Computed values

| Crystal | Space group | Method | Result |
|---|---|---|---|
| LaMg2TaN4 | Pmn21 | r2SCAN | hole mass (along a) 0.76 m_e; hole mass (along b) 3.5 m_e; hole mass (along c) 13 m_e |
| K2SBr2Cl4 | I4/m | r2SCAN+rVV10 | hole mass (in the ab plane) 3.0 m_e; hole mass (along c) 0.75 m_e |
| LuScO2I2 | C2/m | r2SCAN+rVV10 | hole mass (along b) 0.30 m_e; hole mass (at 3° from c) 6.3 m_e; hole mass (at 3° from the normal to the bc plane) 17 m_e |
| Y6Ge3S14 | P3 | r2SCAN | hole mass (in the ab plane) 5.7 m_e; hole mass (along c) 14 m_e |
| C8H10Br2N6O2Zn | P-1 | r2SCAN+rVV10 | hole mass (at 12° from [1−10]) 5.6 m_e; hole mass (at 7° from [110]) 10 m_e |
| K4UPu3O12 | Immm | r2SCAN | hole mass (along b) 2.1 m_e; hole mass (along a) 6.2 m_e; hole mass (along c) 7.7 m_e |
| Rb2Li2SiO4 | P-1 | r2SCAN | hole mass (at 18° from [11−1]) 2.8 m_e; hole mass (at 14° from [1−11]) 6.8 m_e |
| Ti2Pd2InBi | I-42d | r2SCAN | hole mass (in the ab plane) 1.4 m_e; hole mass (along c) 1.4 m_e |
| CaNi2RuO6 | R3 | r2SCAN+U | hole mass (in the ab plane) 11 m_e; hole mass (along c) 7.7 m_e |
| CaPbZn2F8 | I-4 | r2SCAN | hole mass (in the ab plane) 10 m_e; hole mass (along c) 2.3 m_e |
| Sr3CaS4 | P4/mmm | r2SCAN+rVV10 | hole mass (in the ab plane) 0.90 m_e; hole mass (along c) 1.0 m_e |
| Tl2ReCl2F4 | C2/m | r2SCAN+rVV10 | hole mass (along b) 8.3 m_e |